Computed values

Crystal	Symmetry	System	Method	Remark	Result
Heusler VNi2Al	-	-	HSE12s	-	D(E) averaged from about 0.2 eV below to about 0.2 eV above EF 0.432 states/eV per atom; Fermi-surface average of vF 5.064 10⁵ m/s
Nb4InAlC2	P-6m2, No. 187	-	DFT (PBEsol)	-	D(E) averaged from about 0.2 eV below to about 0.2 eV above EF 0.429 states/eV per atom
ScIn2BN4	R3m, No. 160	-	mTASK	-	hole effective mass mh* harmonically averaged over directions 0.500 mₑ
Hf2RuNiBi2	I-42d, No. 122	-	LC-ωPBE	without LO-TO splitting	ω_max(Γ) 253 cm^-1
ZrAgSn	P-62m, No. 189	in the ZrAgAl lattice	DFT (PBEsol)	-	elastic stiffness c33 205.2 GPa; elastic stiffness c44 65.38 GPa; polycrystalline Poisson's ratio ν (Hill average) 0.396; longitudinal acoustic velocity (polycrystalline average) 5.045 km s⁻¹; transverse wave speed cT in a polycrystalline solid 2.094 km s⁻¹; Debye temperature from elastic wave velocities 267.5 K
RhIn3	Cmcm, No. 63	-	DFT (PBEsol)	-	volume 20 Å³/atom
Ga2NAs	R3m, No. 160	biaxial ε∥ = -0.8%, (0001) plane	DFT-LDA	-	D(E) averaged from about 0.2 eV below to about 0.2 eV above EF 0.129 states/eV per atom; strain energy 1.326 meV/atom; mean in-plane stress (negative in compression) -1.669 GPa
CF4	C2/c, No. 15	-	vdW-DF-C09	without LO-TO splitting	ω_max(Γ) 1249 cm^-1